crystal  case  theory  remark  HOMO offset relative to the polar Pca2_1 film, with levels aligned at the anions [eV]  conduction-band offset relative to the polar Pca21 film (anion-aligned) [eV]
tetragonal (P42/nmc) Hf0.5Zr0.5O2 with Ca on 3.12% of the cation sites and compensating vacancies on 1.56% of the O sites  clamped to the polar phase's (001) plane at -2% biaxial strain, in its own lowest orientation, one quasi-random Zr16Hf15CaO63 cell  HSE06 on r2SCAN+rVV10 geometries  not checked against measurements  -0.02  0.38